DFT results

With revTPSS, we obtain for Mg4TeSeS10 (P-1) (remark: doubtful: it includes the strain energy of another functional's geometry) a ΔH_mix relative to Mg2TeS5 (C2/c) and Mg2SeS5 (C2/c) of -1.351 meV/atom.